Computed values

Within hybrid DFT (HSE06), Ca(BH4)2 (P-42m) is found to have a calculated least direct gap of 6.37 eV.
TiIF3 (P4/nmm) was studied in r²SCAN+D4, where its volume equals 19 Å³/atom.
Within r²SCAN+U, Cu3FeF6 (P-31m) is found to have a largest atomic moment of 4.03 μB, a magnetisation of 0.00 T and a lead of parallel spins over the best other order of -10 meV per magnetic atom.
CuTaS3 (Pnma) was studied in r²SCAN+D4, where its density equals 5.79 g/cm³.